SrHgP2S6 (space group P312) by r²SCAN+rVV10 => computed band gap 1.78 eV
PbSnO₂ (space group Pmma, no. 51) by HSE06 => computed band gap 0.89 eV
Na₂ZrO₃ (space group C2/m, no. 12) by evGW0 => computed band gap 7.38 eV
orthorhombic perovskite BaCeO₃ (space group Pnma, no. 62) by r2SCAN => computed band gap 2.51 eV; vs experimental value: optical gap 3.1 eV (powder, onset of absorption edge, air-annealed, optical transmission)
K₂PbO₂ (space group P1̄, no. 2) by G0W0 with spin-orbit coupling => computed band gap 3.55 eV
grossular (Ca₃Al₂Si₃O₁₂) by HSE06+D3 => computed band gap 7.26 eV
PbSiTeO₆ (space group P312, no. 149) by HSE06 => computed band gap 3.78 eV
Ba3Cu2H8 (space group R-3m) by HSE06 => computed band gap 2.73 eV
BaSrHf₂O₆ (space group I4̄2m, no. 121) by HSE06 => computed band gap 5.50 eV
Be₂PoTe (space group P3m1, no. 156) by HSE06 => computed band gap 2.55 eV
Li11Ta3O12F2 (space group C2/m) by r²SCAN+rVV10 => computed band gap 3.35 eV
LiOH (space group P3̄m1, no. 164) by HSE06 => computed band gap 5.87 eV
Hg₂PtCl₇ (space group P1̄, no. 2) by HSE06 => computed band gap 2.33 eV
Li₃TcO₅ (space group C2/m, no. 12) by HSE06 => computed band gap 2.83 eV
NaPaO3 (space group R-3) by HSE06 => computed band gap 5.19 eV
SrYPd₂ (space group Pmmn, no. 59) by r2SCAN => computed band gap 0.00 eV
CaCu5-type ThNi₅ by r2SCAN => computed band gap 0.00 eV; vs experimental value: band gap 0 eV (Haucke compound, a metal, no gap)
CuScSe₂ (space group P6₃mc, no. 186) by HSE06 => computed band gap 1.53 eV
Ca2AlNbO6 (space group P21/c) by DD-r²SCANH with spin-orbit coupling => computed band gap 6.05 eV
Ca₂P₂S₆ (space group P2₁/c, no. 14) by HSE06 => computed band gap 4.19 eV
Ca₃Pt (space group Pnma, no. 62) by r2SCAN => computed band gap 0.00 eV
NaHf₄P₅ (space group I4/m, no. 87) by r2SCAN => computed band gap 0.00 eV
RaPdP (space group P2₁/c, no. 14) by r2SCAN => computed band gap 0.24 eV
β-KSiH3 (space group Pnma) by HSE06 => computed band gap 2.84 eV